First-principles data

* lanthanum ruthenium germanide (LaRuGe) (space group P4/nmm): DFT-r2SCAN atomic volume 22.2 Å3/atom
* K9Ba9Sb8Te (space group R3m), close pair: DFT-HSE06 (remark: doubtful: the k-mesh, or the interpolation on it, may be too coarse) theoretical max. energy gap near EF 1.007 eV
* YPt5As (space group P4/mmm), Sn substituting for As, 1 in 4: optPBE-vdW N(E) within ~0.4 eV of EF 0.260 states/eV per atom
* zirconium molybdenum sulfide (ZrMoS4) (space group P-3m1), neutral sulfur self-interstitial, 48 atoms/cell: MS1 (remark: doubtful: the cells may differ in a second way, such as a distortion that only some of them made, so their differences needn't come from the stated change) N(E) within ~0.4 eV of EF 0.264 states/eV per atom
* AuCu2Zn (space group I4/mmm), In substituting for Au, 1 in 8: DFT-PBEsol (remark: doubtful) substitutional energy 0.65 eV
* VW2Cr3 intermetallic (space group P4/mmm), (110) face, film thickness 6.3 Å: vdW-DF-cx workfunction 4.72 eV
* ordered CdS0.625Se0.125Te0.25 (space group Pmm2), neutral cadmium-site vacancy (site 1 of 6), 32-site supercell, all Δμ = 0 relative to the elemental phases: MACE-MPA-0 (machine-learned potential) formation energy 1.79 eV
* Ti2NbCN2 (space group I4/mmm), (110) face, film thickness 8.6 Å: HSE12 (remark: doubtful: it includes the strain energy of another functional's geometry) surface energy per unit area 1.45 J/m2
* zirconium tantalum sulfide (Zr3TaS8) (space group R-3m), substitutional bismuth on the tantalum site, 1-in-4 replacement: EV93 N(E) within ~0.4 eV of EF 0.268 states/eV per atom
* lanthanum silver aluminum germanide (La3AgAl3Ge2) (space group P31m), neutral silver antisite on the aluminum site, 27 atoms/cell: DFT-HSE06 N(E) within ~0.4 eV of EF 0.373 states/eV per atom
* delafossite copper aluminum oxide (space group R-3m), substitutional beryllium on the aluminum site, 1-in-7 replacement: DFT-HSE06 (remark: doubtful: it includes the strain energy of another functional's geometry) substitutional energy 3.50 eV
* strontium magnesium tin nitride (SrMg3SnN4) (space group Cm), (010) face, film thickness 5.2 Å: DFT-r2SCAN (remark: doubtful: the gap is so narrow that the bands may be crossed or inverted) theoretical electronic band gap 0.09 eV
* Pd3Ni5 intermetallic (space group R-3m): DFT-PBEsol E_f 0.08 eV per atom
* Pd2Au5Ag2 intermetallic (space group C2/m): SOGGA E_f -0.09 eV per atom
* Ba3Al2GeSi, (100) film, about 11 Å thick (on the ordered crystal's own axes): BEEF-vdW N(E) within ~0.2 eV of EF 0.952 states/eV per atom
* skippenite (Bi2Se2Te): r2SCAN+D3(BJ) unit-cell parameter a 4.235 Å, lattice parameter c 29.97 Å; vs experiment: a = 4.183, c = 29.12 Å (skippenite)
* AgAu5Zn3Ga6 intermetallic (space group C2/m), distant pair: DFT-r2SCAN shortest Ag–Ag distance 4.530 Å
* NpCl3 (neptunium trichloride) (space group P6_3/m), (0001) face, film thickness 10.5 Å: MACE-MPA-0 (machine-learned potential) surface energy per unit area 0.29 J/m2
* barium silver indium phosphide (BaAgInP2) (space group C2/m), neutral indium-site vacancy, 30 atoms/cell: DFT-PBEsol theoretical HOMO-LUMO gap 0.000 eV
* calcium scandium copper germanide (CaScCu2Ge2) (space group P-3m1), (11-20) face, film thickness 8.4 Å: DFT-PBEsol workfunction 3.89 eV
* Pt5PdZn4 intermetallic (space group P4/mmm), (101) face, film thickness 11.1 Å: HISS N(E) within ~0.2 eV of EF 0.313 states/eV per atom
* ordered Ba1.5Sr1.5Au2Zn2As4 (space group C2/m): DFT-PBEsol ρ 7.177 g/cc, average nearest-neighbor distance 2.736 Å, unit-cell parameter a 32.88 Å, b 4.405 Å, lattice parameter c 7.632 Å, conventional unit-cell parameter β 103.4 degrees
* Cu9SbAs2S12 (space group I-42m), substitutional phosphorus on the arsenic site, 1-in-4 replacement: DFT-PBEsol (remark: doubtful: it relaxed to a cell whose proportions differ from the given one's by over 8%) N(E) within ~0.4 eV of EF 0.258 states/eV per atom
* Pd4Cu5 (space group Immm), (010) surface, 8.0 Å film: DFT (LDA) N(E) within ~0.2 eV of EF 0.675 states/eV per atom